Formula & Case & Functional & Remark & Integrated IR absorption intensity per cell, polarised along the surface normal [km/mol] \\
\hline
amorphous SiO2 with 4.1 OH per nm² & band of the bend of CH bonded to two C (the 4th highest in wavenumber of 6 such; 2 modes per cell) at the reacting site after the step O-H* + SiPh(OMe)3 → O-SiPh(OMe)2* + MeOH, 1.5 nm² cell & rev-vdW-DF2 & not checked against measurements; one small patch, and a learned potential made the glass; the product may have lower forms & 5.0 \\
clean Si(001)-(2×1) surface & band of the umbrella of SiH3 bonded to Ge (one mode per cell) at the reacting site after the step SiH4(g) → SiH3* + H* (at neighbouring atoms of two dimers in one row (bare Ge and bare Ge)), 2.4 nm² per periodic cell & rev-vdW-DF2 & not checked against measurements; the product may have lower forms & 140 \\